First-principles data

compound  symmetry  case  observed  theory  remark  computed bandgap energy [eV]
trippkeite CuAs2O4  -  -  -  LDA  -  0.00
Ti2Cl3Br3  Amm2  -1.5% biaxial strain in the (010) plane  -  HSE06+D3(BJ)  -  1.38
SiO2  P21/c  -1% biaxial strain in the (001) plane  unstrained SiO2 (quartz, P3121): band gap = 9.0 eV (approximate)  PBEsol0  -  8.26
CsRbNiH4  I-4m2  on the lattice of CsRbPdH4  -  mTASK  -  3.08
Ba4Se3  R-3m  -  -  HSE06  -  0.00
YSb2O4Cl  P4/mmm  -  -  HSE06  -  1.64
Ba2Na2Te2Se  C2/m  -  -  HSE06  -  2.72
CdH12TeO9  R3  at 1.5 GPa  -  r2SCAN  -  4.82
SOI2  P21/m  -  -  HSE06+D3(BJ)  -  1.80
Ga4SSeTe4  R3m  -  -  HSE06  -  0.00
CoCu2In3  P-3m1  -  -  HSE06  -  0.00
InAl3As4  Pmm2  -  -  HSE06  -  2.02
Fe6CoMn2Ni3  P4mm  on the lattice of Fe6CoPt2Ni3  -  PBEsol  doubtful  0.00
VMn2Ge  P4/mmm  -1.2% biaxial strain in the (100) plane  -  LDA+SOC  -  0.00
C6H4S4  P21/c  at 3 GPa  -  HISS  -  2.25
In3Al3P4As2  P3m1  +3% biaxial strain in the (0001) plane  -  HSE06  -  1.65
YFe2S6  P-31m  -  -  PBEsol+DMFT  -  0.00
InGa4AlN6  P3  -  -  HSE12s  -  3.20
Zr4S2Se5Te  P3m1  +0.75% biaxial strain in the (0001) plane  -  HSE06+D3(BJ)  -  0.00
Pb6STe5  C2/m  -  -  HSE06  -  1.15
Al6GaP4As3  R3m  -  -  B1WC  -  1.86
Mn2W7  P-3m1  -  -  PBEsol+DMFT  -  0.00
ScB3N4  P-43m  P-42m order  -  OFR2  doubtful: a label or description may not fit the structure that was computed  2.98
Zr2PdMn3Al2  P3m1  -  -  r2SCAN+rVV10  -  0.00
Ga5AsSe4  Immm  -  -  AM05  -  0.00
YSc2P3  I4/mmm  -  -  HSE06  -  0.00
Sr2MgCd3Sb2Bi2  Cm  -  -  HSE06  -  0.58
Pd2Ge2TeSe  P21  -  -  HSE12  -  0.00
Cu2InGa4  C2/m  +3% biaxial strain in the (100) plane  -  r2SCAN  -  0.00
V2ZnO  Cmcm  on the lattice of Ti2ZnO  -  N12  -  0.00
GeSiC  I41md  -  -  HSE06  -  0.00
rhombohedral S  R-3  +2.25% biaxial strain in the (0001) plane  unstrained S (Fddd): band gap = 2.6 eV (300 K)  r2SCAN  -  2.42